Computed values

With DFT-r2SCAN, we obtain for V2O5 in Cc (no spin) a theoretical density of 2.26 g/cm³ and a cohesive energy of 5.80 eV per atom. When V2O5 (orthorhombic, Pmmn) is measured, the cohesive energy is 3802 kJ/mol (atomization energy at 0 K). When V2O5 (rhombic, Pmmn) is measured, the density is 3.357 g/cm³ (291 K).
Calculations on tetragonal Ni4ZrP2 in P42/mnm, No. 136 with DFT-r2SCAN yield a theoretical density of 7.64 g/cm³, a signed distance to the hull of all other phases (positive above) of -22 meV per atom, a cohesive energy of 5.29 eV per atom and a total DOS at the Fermi energy of 0.82 per eV per atom.
Calculations on orthorhombic InBa2BSe5 in Pmc21, No. 26 with DFT-r2SCAN yield a theoretical density of 4.89 g/cm³, a signed distance to the hull of all other phases (positive above) of 24 meV per atom and a cohesive energy of 4.17 eV per atom.
With r2SCAN+U, we obtain for trigonal Ta2NiEuBa2O9 in P-3m1, No. 164 a theoretical density of 8.25 g/cm³ and a signed distance to the hull of all other phases (positive above) of 30 meV per atom.
Calculations on LaAsSe in Pnma with r2SCAN+rVV10 yield a theoretical density of 6.36 g/cm³, a cohesive energy of 5.13 eV per atom and a total DOS at the Fermi energy of 0.004 per eV per atom.
Calculations on NaBaZn3As3 in P4/nmm with DFT-r2SCAN yield a theoretical density of 5.49 g/cm³, a signed distance to the hull of all other phases (positive above) of 18 meV per atom and a cohesive energy of 2.73 eV per atom.
Calculations on FeTe in I-4m2 with r2SCAN+rVV10 yield a theoretical density of 5.52 g/cm³, a signed distance to the hull of all other phases (positive above) of 197 meV per atom and a cohesive energy of 3.62 eV per atom. When FeTe (P4/nmm) is measured, the density is 6.8 g/cm³ and the cohesive energy is 650 kJ/mol, or 3.37 eV per atom (heats of formation).
With DFT-PBE, we obtain for tetragonal TcSrO4 in I41/a, No. 88 a theoretical density of 4.55 g/cm³, a signed distance to the hull of all other phases (positive above) of -204 meV per atom, a cohesive energy of 5.59 eV per atom and a total DOS at the Fermi energy of 0.28 per eV per atom.
With r2SCAN+U, we obtain for monoclinic VCrCl4 in C2/c, No. 15 a theoretical density of 2.92 g/cm³.
With r2SCAN+rVV10, we obtain for tetragonal ThAc2O4I2 in I4/mmm, No. 139 a theoretical density of 7.93 g/cm³, a signed distance to the hull of all other phases (positive above) of 42 meV per atom and a cohesive energy of 6.59 eV per atom.
Calculations on triclinic MnCs5O4 in P-1, No. 2 with DFT-r2SCAN yield a theoretical density of 4.85 g/cm³, a signed distance to the hull of all other phases (positive above) of 66 meV per atom and a cohesive energy of 3.24 eV per atom.
Calculations on cubic Ca8Se7 in Fm-3m, No. 225 with DFT-r2SCAN yield a theoretical density of 3.51 g/cm³, a signed distance to the hull of all other phases (positive above) of 35 meV per atom and a cohesive energy of 4.43 eV per atom.